First-principles data

anatase (titanium dioxide), -1.5% strain along [100], no Poisson relaxation by LAK -> median energy of the optical transitions 6.073 eV, energy relative to the unstrained cell 3.498 meV/atom, uniaxial stress, positive in tension -6.241 GPa